DFT results

DFT-r2SCAN gives ZnLiNaSe2(010) (C2/m, monoclinic) (slab thickness = 8.1 Å) an ionization potential of 5.04 eV.
r2SCAN+D3(BJ)-ATM gives indium at the copper position (In_Cu) in AlCuPt2 (P4/mmm, tetragonal) (1/8 substitution) a substitution energy of 0.24 eV.
PET-MAD-S 1.6 (machine-learned potential) predicts that InCuAg4 (Amm2, orthorhombic) has a lowest optical phonon at the zone centre (negative if imaginary) of 51.60 cm⁻¹.
DFT-PBEsol gives selenium at the tellurium position (Se_Te) (site 1 of 5) in Zn2Cd4STe5 (Cm, monoclinic) (1/15 substitution) a substitution energy of -0.47 eV.
DFT-r2SCAN gives a neutral missing strontium atom (v_Sr) (16-fold site) in Sr3Li4Si2N6 (C2/m, monoclinic) (45 atoms per supercell) (remark: doubtful: the moment doesn't fit the electron count, so bands are partly filled on this k-mesh) a net spin moment of the cell of 1.786 μB and a largest spin moment on one atom of 0.178 μB.
DFT-r2SCAN predicts that TlU2Se6 (Immm, orthorhombic) has a magnetic moment of 0.47 μB/atom.
DFT-r2SCAN predicts that the (110) surface of La5YAg4 (P4/mmm) (5.3 Å film) has a mean distance to the nearest neighbour of 3.089 Å, a distance between the film's outermost nuclei of 2.905 Å and a shortest distance between two atoms of 3.040 Å.
r2SCAN+SOC gives a neutral Pt-on-Sc antisite (11-fold site) in Sc6PtTe2 (P31m) (27-atom cell) a density of states within about 0.4 eV of the Fermi level of 0.853 states/eV per atom.
SevenNet-0 (machine-learned potential) predicts that Cu3SrBaO5 (Amm2, orthorhombic) has a volume of 14.6 Å³/atom.
DFT-PBEsol predicts that Co3RhMn4 (I4/mmm, tetragonal) has a transverse speed of sound in a polycrystal of 3.456 km/s and an elastic Debye temperature of 505.9 K.
DFT-PBEsol gives Li4OBr2(100) (I4/mmm, tetragonal) (slab thickness = 9.7 Å) an ionization potential of 5.63 eV.
DFT-r2SCAN predicts that Ga3CuBa(100) (I4mm, tetragonal) (slab thickness = 6.6 Å) has a mean distance to the nearest neighbour of 2.688 Å, a distance between the film's outermost nuclei of 4.775 Å and a shortest distance between two atoms of 2.432 Å.
DFT-HSE06 predicts that lanthanum at the tantalum position (La_Ta) in SnTa3 (Pm-3n, cubic) (1/24 substitution) has a density of states within about 0.4 eV of the Fermi level of 0.672 states/eV per atom.
DFT-PBEsol gives YBiS (P4/nmm) (remark: doubtful) a density of states within about 0.4 eV of the Fermi level of 0.151 states/eV per atom.
DFT-r2SCAN gives GaCoFe(100) (I4mm, tetragonal) (slab thickness = 7.1 Å) a surface energy of 1.98 J/m2.
rVV10 predicts that a neutral tantalum antisite on the platinum site (Ta_Pt) (next to 3 S and 3 Se) in Pt2TaS2Se4 (P3m1, trigonal) (36 atoms per supercell) has a density of states within about 0.4 eV of the Fermi level of 0.433 states/eV per atom.
r2SCAN+rVV10 predicts that TlPbCsBr6(11-20) (P312, trigonal) (slab thickness = 15.1 Å) has an ionization potential of 6.92 eV.
DFT-r2SCAN predicts that a neutral missing strontium atom (v_Sr) in Au3SrGe (C2/m, monoclinic) (30 atoms per supercell) (remark: doubtful: the average over energy may be far from the value at the Fermi level itself, and can even change the other way) has a density of states within about 0.4 eV of the Fermi level of 0.305 states/eV per atom.
DFT-r2SCAN gives RuTiScLiO6 (P2_1, monoclinic) a formation energy of -2.66 eV/atom.
DFT-HSE06 predicts that AlGa3PSb3(11-20) (P3m1, trigonal) (slab thickness = 10.5 Å) has a theoretical band gap of 1.33 eV.
DFT-r2SCAN predicts that Zn6Se5Te (P31m, trigonal) has a volume of 23.6 Å³/atom.
DFT-HSE06 predicts that NiPtRhW (I-4m2, tetragonal) has a density of states within about 0.4 eV of the Fermi level of 0.416 states/eV per atom.
r2SCAN+D3(BJ) predicts that a neutral niobium self-interstitial (Nb_i) in MoNb2TaS8 (Pmm2, orthorhombic) (24 atoms per supercell) has a density of states within about 0.4 eV of the Fermi level of 0.213 states/eV per atom.
mBEEF predicts that a slab cut parallel to the (110) plane of ZnPdMg3 (~9 Å thick, indexed on the ordered crystal's axes) has a density of states within about 0.2 eV of the Fermi level of 0.410 states/eV per atom.
DFT-PBEsol predicts that a neutral silver antisite on the platinum site (Ag_Pt) in AgPtF6 (R-3, rhombohedral) (32 atoms per supercell) has a density of states within about 0.4 eV of the Fermi level of 0.603 states/eV per atom.
DFT-PBEsol predicts that vanadium at the niobium position (14-fold site) in Nb6CP2 (C2/m, monoclinic) (1/18 substitution) has a density of states within about 0.4 eV of the Fermi level of 0.484 states/eV per atom.
DFT (LDA) predicts that a slab cut parallel to the (0001) plane of Ru3Ta (roughly 9 angstroms thick) has a density of states within about 0.2 eV of the Fermi level of 0.903 states/eV per atom.
optB86b-vdW gives bismuth at the antimony position (Bi_Sb) (site 2 of 2) in Mg2NaCsSb2 (P4mm, tetragonal) (1/8 substitution) (remark: doubtful: it includes the strain energy of another functional's geometry) a substitution energy of 0.36 eV.
DFT-PBEsol gives AlNiRh2 (Fm-3m, cubic) an elastic constant C12 of 209.5 GPa, an elastic constant C44 of 143.3 GPa, a largest spin moment on one atom of 0.838 μB and a Poisson's ratio (Hill average) of 0.361.
PET-OMat-S (machine-learned potential) predicts that a neutral La-on-Ba antisite in BaLa2O4 (Cmcm) (28-atom cell, from the pure elements) has a formation energy of -0.38 eV.
r2SCAN+SOC predicts that a neutral tungsten antisite on the tantalum site (W_Ta) in WNb2TaC3 (R3m, rhombohedral) (28-atom simulation cell, with respect to the elemental phases) (remark: doubtful: it includes the strain energy of another functional's geometry) has a formation energy of 0.89 eV.
r2SCAN+rVV10 gives a neutral V vacancy in V3FeGaSe8 (R3m) (26-atom cell) (remark: doubtful: the cells may differ in a second way, such as a distortion that only some of them made, so their differences needn't come from the stated change) a density of states within about 0.4 eV of the Fermi level of 0.338 states/eV per atom, a spin polarisation near the Fermi level of 36.47 %, a net spin moment of the cell of 11 μB and a largest spin moment on one atom of 2.774 μB.